Crystal	Space group	Functional	G [GPa]	E [GPa]
tetragonal Mg2MoO4	P4122, no. 91	r²SCAN+U	66	172
trigonal Ba2Ni2Ga	P-3m1, no. 164	r²SCAN+rVV10	9	25
Ca2PdZn2	Immm	r²SCAN+rVV10	23	60
triclinic ordered Hf0.25Ti0.75O2	P-1, no. 2	r2SCAN	70	182
monoclinic AgCdAlTe3	Cc, no. 9	r²SCAN+rVV10	15	42
tetragonal copper bismuth oxide	P4/ncc, no. 130	r2SCAN	28	73
triclinic Ti5RuNb18O36	P1, no. 1	r²SCAN+U	71	185
orthorhombic HfNiAs	Pnma, no. 62	r2SCAN	74	196
TlSe-type indium monotelluride	-	r²SCAN+rVV10	15	38
trigonal Ho2AuIn3	P3m1, no. 156	r2SCAN	43	109
monoclinic SnTeS	P21/c, no. 14	r²SCAN+rVV10	8	20
monoclinic Pd5Se2	C2/c, no. 15	r2SCAN	26	72